Simulation summary

The reaction Ti-O + H2 → Ti-H + H-O of one molecule with one Ti-O bond in amorphous-phase TiO₂ (for one 1.82 Å Ti–O bond selected for low product energy, attacked Ti coordinated by 5 O, leaving O by 2 Ti, Ti–O–Ti angle 146°) was studied in r²SCAN on r²SCAN+rVV10 geometries (remark: barely checked against measurements; a learned potential made the glass; other bonds change too; probably about 0.2 eV too low, to judge by coupled cluster on molecules; the search is unsure in glasses with a metal; reducing the cations instead may be far more favourable; the attacked bond doesn't fully break), where its relative TS energy ΔETS (w.r.t. the gas-phase reactant and guest-free glass) equals 1.55 eV and its activation energy relative to the molecule's lowest-energy state next to the bond equals 0.74 eV.

Within transition-state theory on r²SCAN+rVV10, bis(cyclopentadienyl)dimethylhafnium adsorbed on OH/NH-covered β-Si₃N₄(0001), with 6.0 OH nm⁻² and 6.0 NH nm⁻² (1.50 nm² slab cell, gas phase at 10 Pa) (remark: not checked against measurements; the slab has a lower form) is found to have a log10 of the fractional coverage of physisorbed or chemisorbed intact molecules in equilibrium with the gas at 250 °C, not counting reactions of -8.0.

Al2Ti [Cmmm] (0.2 at.% excess Ti, with the a axis shorter than b) was studied in r²SCAN + transition-state theory with r²SCAN vibrations (remark: this method missed its lab check on diffusion in compounds; uses lower magnetic states in which it wasn't relaxed; a lower path may exist), where its Arrhenius activation energy of the c-axis mass-transport diffusion coefficient of Ti (not the tracer coefficient) at 300 °C equals 2.65 eV, its log10 of the mass-transport (non-tracer) diffusion coefficient of Ti along the c axis in cm²/s at 100 °C equals -39.9, its log10 of the mass-transport (non-tracer) diffusion coefficient of Ti along the c axis in cm²/s at 300 °C equals -27.4, its log10 of the mass-transport (non-tracer) diffusion coefficient of Ti along the c axis in cm²/s at 400 °C equals -24.0, its D0 of Ti for net transport (not tracer), ∥ c equals 8e-05 cm²/s and its ΔV* for Ti diffusion ∥ c (net transport, not tracer) equals 0.87 atomic volumes.

A Zn atom (neighbours O at 1.92, 1.94 and 2.00 Å; H at 1.62 Å; nearest metal Ga at 2.98 Å; 1.62 Å from the defect) at interstitial H (charge -1; as H on metal; nearest metals Zn at 1.6 Å, In at 1.8 Å, Ga at 2.5 Å, Zn at 3.0 Å and In at 3.2 Å) in amorphous InGaZnO₄ cooled from the melt at 270 K/ps was studied in r2SCAN meta-GGA (remark: such values missed their lab check; a learned potential made the glass; usually not the lowest form at this charge), where its C_Q(⁶⁷Zn) equals 11.1 MHz and its EFG asymmetry parameter η equals 0.58.

A F-on-O substitution adjacent to an Y vacancy in cubic yttrium sesquioxide [Ia3̄, no. 206] (charge -2, on the Y site with 6 O at 2.28 Å, atom: O with 3 Y at 2.13 to 2.24 Å, 2.6 Å from the defect) was studied in r2SCAN meta-GGA, where its ground-state Bader charge of O equals -1.42 e and its Δq_Bader(O) relative to the pristine bulk equals 0.05 e.

the aqueous cleavage of the Al-O bond of [Al(OH)3-OSi(OH)3]⁻ (a cluster model of a silicate of Al) by H2O2 (keeping its O-O bond) (explicit solvation by 3 further H2O, 1 mol dm⁻³ etchant, mechanism in which the metal first coordinates the new ligand) was studied in ωB97M-V/SMD//B3LYP-D4 (remark: this method missed its lab check; in ωB97M-V/SMD it lies below a neighboring minimum, so is no barrier from that side; includes the metal's uptake of water; the metal may hold too few waters; forms with a further bridge, which can be much lower, were left out), where its ΔG‡ for Al-O bond cleavage via TS3 measured from the separated reactants at 25 °C equals 52.1 kJ mol⁻¹.

Within HSE06 on r²SCAN geometries, a Zn atom (bonded to 4 O; 2.95 Å from the defect) at interstitial H (charge -1; as H on metal; nearest metals Zn at 1.8 Å, In at 1.9 Å, Zn at 3.0 Å, Zn at 3.1 Å and In at 3.2 Å) in amorphous In-Ga-Zn oxide (In:Ga:Zn = 4:2:3) (remark: such values missed their lab check; a learned potential made the glass; usually not the lowest form at this charge) is found to have a C_Q(⁶⁷Zn) of -21.3 MHz.

Within ωB97X-D3(BJ), gaseous Pt(OAc)⁻ (singlet, rearranged, anion of: (acetato)platinum) is found to have a Hirshfeld charge of the platinum atom of -0.38 e.